the transition state of the gas-phase reaction HfCpCl3 + SiH3OH → Hf(OSiH3)CpCl2 + HCl, singlet path; second reactant: a molecular model of a lone silanol, in its smallest model; surface modeled: silica by ωB97X-D3(BJ) => unsigned imaginary frequency ν_i 236 cm⁻¹, overall charge on the first reactant's atoms by Hirshfeld (stockholder) partitioning 0.10 e
aqueous cleavage of the P-O bond of PO(OH)2-OSi(OH)3 (a cluster model of phosphosilicate glass) by water (helped by H3PO4), 3 additional explicit water molecules, 1 M etchant, associative pathway, not the lowest path found by ωB97M-V/C-PCM//B3LYP-D4 (remark: this method missed its lab check) => maximum Gibbs energy rise from the reactants or any minimum to a later transition state at 25 °C 107.1 kJ mol⁻¹
Si3N4 on the polar faces of GaN, Ga atom (bonded to 3 N at 1.92 to 1.98 Å; 1.8 Å from the defect's centre; 0.8 Å into the GaN from the interface at the Ga face (0001) of GaN) at an N vacancy (charge 0; spin moment 1 μB; 1.4 Å into the GaN from the interface at the Ga face (0001) of GaN) in a stack by PBEsol ΔSCF on HSE06 geometries (remark: atoms' shifts narrowly missed their lab check; one small model of the interface; the mean of any spin-split line; includes a move of the unpaired electrons, which photoemission may not show) => Ga 2p BE shift (reference: mean line position inside defect-free GaN) -0.07 eV
Si₀.₅Ge₀.₅(100)-(2×1), with one H on each dimer atom, after adsorbing 4.9 HF per nm², A = 1.23 nm² per surface cell by r²SCAN+rVV10 (remark: a rebuilt layer, which a real surface needn't reach; from a provisional projection; one random arrangement of the alloy) => mean ICOHP of the intact back bonds to Ge, Si before the modification (surface Ge bonded to 1 H of the added atoms) -5.23 eV, mean ICOHP of the intact back bonds to Ge, Si after the modification (surface Ge bonded to 1 H of the added atoms) -5.43 eV
Ge vacancy near the interface of SiO2 on relaxed Si0.75Ge0.25(001), d_int = 7.9 Å in Si₀.₇₅Ge₀.₂₅ (interface #1), 1NN shell: 1 Ge, 3 Si by DFT-HSE06 (remark: one site in one model; this method missed its lab check) => Fermi level position above the Si₀.₇₅Ge₀.₂₅ VBM where the stable charge state changes between +1 and 0 0.07 eV, depth of the (+1/0) level below the Si₀.₇₅Ge₀.₂₅ conduction band minimum 0.94 eV, ε(+1/0) − E_VBM, a-SiO₂ 4.24 eV, separation between the amorphous SiO₂ conduction-band edge and the +1/0 trap level, E_C − E_t 3.23 eV, Fermi level position above the Si₀.₇₅Ge₀.₂₅ VBM where the stable charge state changes between 0 and -1 0.39 eV, depth of the (0/-1) level below the Si₀.₇₅Ge₀.₂₅ conduction band minimum 0.62 eV
L12 Al₃Sc [No. 221], Fe_Al by RPBE (remark: not checked against measurements) => P_min, lowest principal value of the elastic dipole tensor P_ij (P > 0 for expansion) -2.3 eV, middle principal value of the elastic dipole tensor P_ij (positive = expands the crystal) -2.3 eV, maximum eigenvalue of the elastic dipole tensor P_ij (positive = expansive) -1.4 eV
amorphous multicomponent oxide with In, Ga and Zn cations in a mole ratio of 1:1:4, Ga atom (neighbours O at 1.79, 1.82 and 1.83 Å; H at 1.84 Å; nearest metal In at 3.15 Å; 1.84 Å from the defect) at an O vacancy holding one H (charge +1; as H on metal; the missing O was bonded to 2 Ga and 1 Zn; nearest metals Zn at 1.9 Å, Ga at 1.9 Å, Ga at 1.9 Å, Ga at 3.2 Å and Ga at 3.4 Å) by r²SCAN ΔSCF (remark: not checked against measurements; a learned potential made the glass; without the cell's charged background, about 0.2 eV higher per unit of positive charge) => Ga 2p XPS binding energy shift vs. the mean over Ga atoms in the defect-free film 0.34 eV
SiI₂OH adsorbate on the Si termination of hexagonal MoSi₂(101̄1) by optB88-vdW//rev-vdW-DF2 (remark: the same calculation in rev-vdW-DF2 missed its lab check) => formation energy relative to H₂O(g), SiH₄(g), HI(g) and H₂(g) -3.64 eV
CuInP₂S₆ single layer adopting the CuInP₂S₆-type lattice, initially polar structure relaxed under -4% biaxial strain, P pointing up by PBEsol with spin-orbit coupling (remark: not checked against measurements) => valence band maximum at the Γ point with respect to the top-surface vacuum level -5.451 eV, E_CBM at Γ w.r.t. the vacuum above the top surface -3.651 eV
bare m-HfO₂(001) + 11.4 HBr(ads)/nm² in a rearranged geometry, removal of one surface atom as H2O(g), A = 1.05 nm² per surface cell by rev-vdW-DF2//r²SCAN+rVV10 (remark: not checked against measurements; a rebuilt layer, which a real surface needn't reach; an upper bound) => ΔE_rem (minimum over sites found, any ligands supplied by the surface) 1.68 eV
dissociation of GaOF into GaF and O in the gas phase by r²SCAN-D4//ωB97X-D3(BJ) (remark: not checked against measurements) => energy required to break the bond at T = 0 K 3.00 eV
amorphous InGaZnO4 with 6.9 OH per nm², C atom (in C3H8AlO2; bonded to 3 H and C; one of 2 alike) of the adsorbed product of the step O-AlMe(OiPr)* + H2O → O-Al(OH)(OiPr)* + CH4 (earlier: AlMe2(OiPr) monomer binds at O-H and loses Me as CH4), coverage 0.86 per nm² by r²SCAN on r²SCAN+rVV10 geometries (remark: one small patch, and a learned potential made the glass; the surface is metastable, as it has a lower form; the product may have lower forms) => ground-state partial charge on C from Bader analysis 0.04 e, C Bader charge (core-hole state, incl. hole charge) -1.10 e, increase in the adsorbate's Bader electron population with the core hole (an overestimate of the charge transfer) 0.10, difference between the highest and lowest initial-state C 1s shifts of like atoms 0.16 eV
gas-phase reaction Cd(OMe)2 → CdH(OMe) + HCHO by ωB97M(2)//PBE0-D3(BJ) (remark: not checked against measurements) => H_TS − H_reactants at 298 K, single step 148.9 kJ mol⁻¹
one Pb atom on a free-standing 1H-WS₂ sheet with an isolated W vacancy, saddle-point geometry for through-sheet diffusion by r²SCAN+rVV10 => perpendicular distance from the mid-plane of the sheet 1.58 Å, net Bader charge of Pb 1.09 e, local magnetic moment on the Pb atom from Hirshfeld partitioning 0.02 μB, total spin magnetic moment 2 μB, nearest-neighbor Pb–S distance 2.50 Å, deformation energy, E_def, of the 2D sheet 2.03 eV
beta-Ga₂O₃ [No. 12], C_O, three-coordinate oxygen site adjoining two Ga-centered tetrahedra, defect charge +4, carbon displaced on relaxation, akin to a vacancy-interstitial complex, scattering by free carriers excluded, 1 × 10^20 defects per cm³ by HSE06 (partly with r²SCAN force constants) + T-matrix and Boltzmann transport (remark: the same calculation in r2SCAN missed its lab check on dopants that give free carriers; the defect's scattering is probably a little low; rough, as an atom is too loosely held to be harmonic) => defect contribution to the mean phonon scattering rate at 1.5 THz 78 ns⁻¹, defect contribution to the mean phonon scattering rate at 2 THz 120 ns⁻¹, defect contribution to the mean phonon scattering rate at 3 THz 260 ns⁻¹, defect contribution to the mean phonon scattering rate at 4 THz 260 ns⁻¹, defect contribution to the mean phonon scattering rate at 6 THz 220 ns⁻¹
reaction of [In(C₂H₃O₂)(H₂O)₅]²⁺ with C₂H₃O₂⁻ in water to give [In(C₂H₃O₂)₂(H₂O)₄]⁺ and H₂O, ligand, in any protonation state: acetate by r²SCAN-D4/SMD//B3LYP-D4 with 12 explicit outer waters (remark: the same calculation in ωB97M-V/SMD missed its lab check; the method's mean absolute error on like measurements is 1.9 log units) => binding constant expressed as log10 K at 25 °C 2.7
AlRu [No. 221], Pt diffusing by the vacancy mechanism, replacing ruthenium, with a ruthenium-site vacancy as its partner by RPBE on r²SCAN geometries (remark: the same calculation in r2SCAN missed its lab check) => extrinsic diffusion activation energy (fixed vacancy concentration) 2.09 eV
YNi4Si [Cmmm], (100) top surface, current in that plane and perpendicular to [001], single crystal with fully diffuse surfaces, with the a axis shorter than b by r²SCAN + a Boltzmann size-effect model (remark: not checked against measurements; its bulk resistivity comes from a calculation that missed its lab check) => film resistivity ρ at t = 5 nm, T = 295 K 22.7 micro-ohm cm, film resistivity ρ at t = 10 nm, T = 295 K 17.2 micro-ohm cm, film resistivity ρ at t = 20 nm, T = 295 K 14.3 micro-ohm cm
thermal ALD of Rh on Rh(111) from Rh(MeCp)(chd), then NH3, then H2, doses: 10 Pa for 2 s then 100 Pa for 10 s then 100 Pa for 10 s, with 5 s purges, chd: 1,3-cyclohexadiene by a mean-field microkinetic model on optB88-vdW//rev-vdW-DF2 (worse than guessing on published processes) (remark: this model missed its lab check; the model has no sink for the precursor's carbon, so any that stays limits growth; no sign that the precursor is stable) => ALD window upper limit (scan range 50–400 °C) 400 °C
HfO₄Si [No. 141], V_O, N↑ − N↓ equivalent to 1 μB at q = -1 and 0 μB at q = -2 by DFT-HSE06 (remark: one charge is never the lowest (negative U); the spin is unsure) => offset ΔQ of the potential energy curve minima for charge states -1 and -2 3.32 amu^½ Å, ΔR_max between charge states -1 and -2 0.22 Å
unimolecular gas-phase decomposition of Rh(PH₃) to Rh + PH₃ by ωB97M-V//ωB97X-D3(BJ) (remark: not checked against measurements; a ground state's spin is unsure; an atom's spin-orbit lowering may be too small) => energy required to break the bond at T = 0 K 1.90 eV
O(2×2)/Ru(0001) surface with hcp-site O at 1/4 ML coverage, surface Ru atom (bonded to H and 9 Ru; 1.2 Å below the adsorbate-free surface's top heavy atom; one of 2 alike) beside intact adsorbed trisilylamine, adsorbate coverage of 0.99 per nm² by PBEsol ΔSCF on r²SCAN+rVV10 geometries (remark: its lab check passed, but had no case like this; at best metastable, as a reacted form is lower) => ruthenium 3d5/2 electron binding energy below the Fermi level after calibration against a single experimental peak 279.65 eV, ΔBE(Ru 3d5/2) vs. the substrate peak -0.35 eV
product adduct in the gas-phase ligand-exchange reaction of NbBr₅ with Al(CH₃)₃ to give Nb(CH₃)Br₄ and Al(CH₃)₂Br, total electron spin 0 by PBE0-D3(BJ)//ωB97X-D3(BJ) (remark: not checked against measurements) => relative enthalpy at 298 K (vs. separated reactants) -117.0 kJ mol⁻¹
the gas-phase ion-pair formation e⁻ + TeMeBr → TeMe⁺ + Br⁻ + e⁻ by B2GP-PLYP-D3(BJ)//ωB97X-D3(BJ) (remark: not checked against measurements) => 0 K thermochemical threshold energy 7.19 eV
gaseous PbCl2, name: lead dichloride by ωB97M-V//ωB97X-D3(BJ) => Pb 6p character of the excess-electron orbital in the relaxed anion 88 %, Cl 3p character of the excess-electron orbital in the relaxed anion 9 %, root-mean-square orbital radius r_rms of the excess electron (relaxed anion) 2.1 Å
face-centered cubic Ir by PBEsol + Boltzmann transport => carrier mean free path of the electrons at 295 K, as the ρλ product over the electron-phonon resistivity 8.65 nm, current-weighted electron MFP at 295 K 9.30 nm
the Mo adatom on Si-terminated A15 Mo3Si(110), ideal cut, lowest-energy termination by DFT-PBEsol (remark: the same calculation in r2SCAN missed its lab check on pure metals' adatoms; a lower path may exist) => migration barrier perpendicular to [001] 1.97 eV, activation energy for diffusion perpendicular to [001] (formation + migration), stoichiometric crystal at 300 °C 3.26 eV
Mg-V co-doped wurtzite AlN with 4.17% Mg and 2.08% V on the cation sites, 0 GPa, Al₄₅Mg₂VN₄₈ quasirandom supercell, single configuration by DFT-HSE06 (remark: not checked against measurements) => a-axis lattice constant 3.118 Å, c lattice parameter 4.976 Å
gas-phase dissociation GaMeCl2⁺ → GaCl2⁺ + CH3 by ωB97M-V//ωB97X-D3(BJ) (remark: not checked against measurements) => fragmentation energy at 0 K 1.03 eV
GaN [P63mc], In on Ga's site at the prismatic stacking fault on (11-20), with a shift of 1/2[1-101], charge 0 by DFT-r2SCAN => Bader charge of In at the site nearest the fault plane 1.56 e, d_NN(In), site closest to fault plane 2.069 Å, indium Bader net charge away from the fault (bulk-like site) 1.58 e, nearest-neighbor distance of In far from the fault 2.107 Å, relaxation volume at a bulk-like site far from the fault plane 7.6 Å3
reaction MoH2(Cp)* → MoH2* + (Cp)* on Mo/N-terminated β-Mo2N(001) by harmonic transition-state theory on optB88-vdW//rev-vdW-DF2 (remark: the same calculation in rev-vdW-DF2 missed its lab check on barriers; no saddle, and the path may rise further) => log10 k_fwd (s⁻¹) at 200 °C -0.1, log10 k_fwd (s⁻¹) at 300 °C 2.2, log10 k_fwd (s⁻¹) at 400 °C 3.7, base-10 logarithm of the per-site reverse rate constant in s⁻¹ at 300 °C and unit coverages 7.3
gaseous SnMe3(CH2tBu), name: trimethyl(neopentyl)tin by PBE0-D3(BJ)//ωB97X-D3(BJ) (remark: not checked against measurements) => vertical ionization energy 8.79 eV, ionization energy (adiabatic) 7.93 eV